First-principles data

r2SCAN+SOC gives cubic CdFrCl3 (Pm-3m, cubic) a CBM effective mass of 0.27 m_e. WC predicts that Cu2Si (Fm-3m) has a formation energy from the elements of 0.16 eV/atom. HLE17 gives trigonal Sc2CF2 (P-3m1, trigonal) (remark: doubtful) a harmonic mean of the directional hole effective masses of 1.341 m_e. HISS predicts that Sc2RuCo3 (R-3m) has a magnetic moment per atom of 0.95 μB/atom. PET-OMAD-S (machine-learned potential) predicts that hexagonal Zn4HfAl (P6/mmm, hexagonal) has a K0 of 95 GPa. r2SCAN predicts that trigonal NbHfYO6 (P-31c, trigonal) (on the lattice of LaHfNbO6) (remark: without LO-TO splitting) has a top zone-centre optical mode of 676 cm-1. PET-MAD-S 1.6 (machine-learned potential) predicts that tetragonal Cu3Ru (I4/mmm, tetragonal) has a formation energy from the elements of 0.25 eV/atom. PBEsol gives hexagonal LuNaO2 (P63/mmc, hexagonal) (at 2 GPa) a static relative permittivity of 14.1.